1. TiCaSrO$_{4}$ (space group I4mm, #107), -2% biaxial strain parallel to (001): PBE hole conductivity effective mass (directional harmonic mean) 1.480 m_0, E(ε) − E(0) 9.147 meV/atom, average in-plane normal stress (+ tensile, − compressive) -5.672 GPa